Simulation summary

With PBEsol, we obtain for ordered Mg1.5Zn0.5SiO4 in P-3m1 a static relative permittivity of 9.5.
With PBE, we obtain for ordered Mg0.5Zn0.5Se0.25Te0.75 in Pmm2 (remark: doubtful) a static relative permittivity of 9.9.
With PBEsol, we obtain for ordered AlP0.5As0.5 in Pmn2_1 (remark: doubtful) a static relative permittivity of 11.0.
Calculations on HfGeO4 in P2_1/c with PBEsol yield a static relative permittivity of 27.8.
With PBE, we obtain for ordered AlSb0.25As0.5P0.25 in P-42m (remark: doubtful) a static relative permittivity of 12.2.
With PBE, we obtain for ordered Cd0.5Zn0.5WO4 in P2 a static relative permittivity of 19.5.
Calculations on BaSe2 in C2/c with PBE (remark: doubtful) yield a static relative permittivity of 13.8.
Calculations on Sc2Ti2O7 in C2/m with PBEsol yield a static relative permittivity of 15.9.
Calculations on K2AuAs in Cmcm with PBEsol (remark: doubtful) yield a static relative permittivity of 13.2.
With PBE, we obtain for ordered ZnTe0.5S0.5 in P-4m2 (remark: doubtful) a static relative permittivity of 11.6.
With PBEsol, we obtain for thortveitite-type Lu2Si2O7 a static relative permittivity of 8.9.
With PBEsol, we obtain for alpha-KHF2 in I4/mcm a static relative permittivity of 6.0.